compound  case  method  remark  result
T-phase (P42/nmc) ZrO2 (110) film with 8 layers of metal ions and vacuum on both sides  indexed on a 3.6 × 3.6 × 5.2 Å cell, bare  r²SCAN+rVV10  the same calculation in HSE06 missed its lab check; it may have no barrier to the lower form; only metastable; the k-mesh can miss a band edge  IE from the bulk valence band edge (two-face mean) 8.13 eV
m-Hf0.5Zr0.5O2 (010) slab in vacuum (P21/c, 6 cation layers)  Hf and Zr in alternate planes, with 1 H2O taken up on each face per 27 Å² cell  HSE06 on r²SCAN+rVV10 geometries  this method missed its lab check; sensitive to the arrangement of H; the k-mesh can miss a band edge  ionisation potential from the bulk valence band maximum at the higher-vacuum-level face 7.82 eV; ionization energy from the bulk VBM at the surface with the lower vacuum level 7.59 eV
slab model of the antipolar orthorhombic Pbca HfO2 (001) surface (free-standing, 6 cation layers)  indexed on a 10.0 × 5.2 × 5.0 Å cell, with 2 HF taken up on each face per 52 Å² cell  one-shot HSE06 on r²SCAN+rVV10 orbitals and geometries  not checked against measurements; sensitive to the arrangement of H; the k-mesh can miss a band edge  ionisation energy I (mean of top and bottom faces) 8.75 eV; average electron affinity (EA) of the top and bottom surfaces 2.91 eV; calculated bandgap energy (counting any surface states) 5.84 eV